B5 Cu3 Pt9 (space group P-62m, hexagonal), neutral Cu vacancy, 34-atom host supercell; r²SCAN; mean outward shift of the defect site's first shell of neighbours: -0.022 Å; largest shift of a host atom: 0.070 Å
Ir3 Ru7 (space group P-6m2, hexagonal); HSE; elastic constant C33: 741.0 GPa; elastic constant C44: 150.8 GPa; Poisson's ratio (Hill average): 0.276
Co1 Ir3 Ru1, slab cut parallel to the (001) plane, approximately 10 Å thick, indexed in the ordered unit cell, with Ni on the outermost Ir sites; GGA-PBEsol; net magnetic moment: 0.20 μB per atom
Ba7 Ca1 Sr4 (space group P-3m1, trigonal), (10-10) facet, 17.5 Å thick layer; DFT-LDA; work function: 0.85 eV
WMo3S4Se4 (space group P-6m2), neutral Se vacancy (next to 3 Mo), 36-atom cell, from the pure elements; r2SCAN+D3(BJ); formation energy: 2.93 eV
L12 Pt3Ag (space group Pm-3m, cubic), substitutional Fe impurity at the Ag site, 1 of 8 replaced; r²SCAN; substitution energy: -1.14 eV
Mg5 Si3 Sr2 (space group P4mm, tetragonal), neutral Si vacancy (site 2 of 3), 30-atom host supercell, chemical potentials taken from the elemental phases; r²SCAN; formation energy: 1.51 eV
Ca1 Ni4 Sb2 (space group P42/mnm, tetragonal), neutral Ni vacancy, 28-atom host supercell; r²SCAN; density of states within about 0.4 eV of the Fermi level: 0.850 states/eV per atom
Ca2 Ga3 Ni2 (space group C2/m, monoclinic), (001) facet, 12.3 Å thick layer; SevenNet-0 (machine-learned potential); surface energy: 0.90 J/m²
C1 Nb2 (space group Pbcn, orthorhombic), substitutional Cr impurity at the Nb site, 1 of 16 replaced; rev-vdW-DF2; density of states within about 0.4 eV of the Fermi level: 0.541 states/eV per atom
Al5 Pt1 (space group I4/mcm, tetragonal), substitutional Ir impurity at the Pt site, 1 of 4 replaced; MS1 (remark: doubtful); density of states within about 0.4 eV of the Fermi level: 0.265 states/eV per atom
Ce2 Co5 Fe12 (space group R-3m, rhombohedral), neutral Co vacancy (13-fold site), 38-atom host supercell, chemical potentials taken from the elemental phases; MACE-MPA-0 (machine-learned potential); formation energy: 1.88 eV